DFT results

Sc4CrCuC4 [Cm, no. 8] | r²SCAN | volume per atom: 13.7 Å^3/atom
Ca4ZnO5 [I4, no. 79] | PBEsol | volume per atom: 12.8 Å^3/atom
Ti5RhCo4 [P4/mmm] | PBEsol | volume per atom: 13.1 Å^3/atom
ZnHg2In3P3S3 [Cm, no. 8] | PET-MAD-S 1.6+D3(BJ) (machine-learned potential) | volume per atom: 24.4 Å^3/atom
Fe5Pt2Ni5 [C2/m, no. 12] | MACE-MPA-0 (machine-learned potential) | volume per atom: 12.3 Å^3/atom
In4SeS [Pm, no. 6] | HSEsol | volume per atom: 24.8 Å^3/atom
V2Sn3Te10 [C2/m, no. 12] | r²SCAN (remark: doubtful) | volume per atom: 30.9 Å^3/atom
SrP2 [P2_1/c, no. 14] | PET-OMat-S (machine-learned potential) | volume per atom: 24.8 Å^3/atom
Nb3WMo2 [Cm] | PET-OMat-S (machine-learned potential) | volume per atom: 17.0 Å^3/atom
CsYCdBr6 [P312, no. 149] | r²SCAN | volume per atom: 41.1 Å^3/atom
MgLaCd [Cmcm] | PBEsol | volume per atom: 25.3 Å^3/atom
H2AlCl5 [P1, no. 1] | rev-vdW-DF2 | volume per atom: 22.7 Å^3/atom